Formula  Space group  Functional  Remark  Result
trigonal SSeTi  P3m1, #156  DFT-r2SCAN  -  mean density of states in a window of roughly ±0.4 eV centred on EF 0.218 states/eV per atom
orthorhombic CNTaW  Pmm2, #25  DFT-PBEsol  -  mean density of states in a window of roughly ±0.4 eV centred on EF 0.119 states/eV per atom; GH 271.9 GPa; polycrystalline Young's modulus (Hill) 660.1 GPa; VRH Poisson's ratio 0.214
Mo4ReS10  Cm  vdW-DF-cx  doubtful  mean density of states in a window of roughly ±0.4 eV centred on EF 0.286 states/eV per atom
BaPtSi3  I4mm  DFT-r2SCAN  -  mean density of states in a window of roughly ±0.4 eV centred on EF 0.312 states/eV per atom